* InSbSSe<sub>2</sub> (P3m1), uniaxial [11-20] strain of +1%: M05-2X theoretical band gap 2.80 eV
* AgPbAsS<sub>4</sub> (I-4): GGA-PBEsol theoretical band gap 1.22 eV
* A15 IrV<sub>3</sub> (Pm-3n), biaxially strained by +2.4% in the (110) plane, cell otherwise fixed: MACE-MPA-0 (machine-learned potential) energy relative to the unstrained cell 21.97 meV/atom, mean in-plane stress, positive in tension 10.18 GPa
* Li<sub>2</sub>TeS<sub>4</sub> (I-42m): rev-vdW-DF2 (remark: doubtful) hole mass (harmonic mean over directions) 0.640 m_e
* SnMgH<sub>6</sub> (R-3): GGA-PBEsol (remark: doubtful: two programs disagree under PBEsol) Poisson's ratio (Hill average) 0.113
* S (I4/mmm): r2SCAN+D3(BJ) density 2.389 g/cm³, mean distance to the nearest neighbour 1.878 Å, lattice constant a 3.045 Å, lattice constant c 9.612 Å, mean distance from the S site to its first shell of neighbours 1.878 Å [measured: S (S8 molecular solid, Fddd): density 2.07 g/cm³ (298 K)]
* BeAg2SnS4 (I-42m): vdW-DF3-opt2 formation energy -0.50 eV per atom
* W2IrPt (Pmmm): GGA-PBEsol density of states within about 0.2 eV of the Fermi level 0.553 states/eV per atom, mean Fermi velocity 4.932 10⁵ m/s, shear modulus (Hill average) 191.6 GPa, Young's modulus (Hill average) 484.9 GPa, Poisson's ratio (Hill average) 0.266, longitudinal speed of sound in a polycrystal 5.345 km/s
* Pt<sub>6</sub>TaGe (P4/mmm): TM density of states within about 0.2 eV of the Fermi level 0.597 states/eV per atom
* Pb<sub>3</sub>MgS<sub>4</sub> (C2/m): LDA mean electron effective mass 0.25 electron masses
* FeWTa<sub>2</sub> (P4/mmm), spin-polarized, FM: r2SCAN-L density of states within about 0.4 eV of the Fermi level 0.686 states/eV per atom, spin polarisation near the Fermi level 22.83 %, largest spin moment on one atom 1.223 μB
* AuSmGe (Cmc2<sub>1</sub>), biaxially strained by -3% in the (0001) plane: SevenNet-0 (machine-learned potential) volume 22.3 Å³ per atom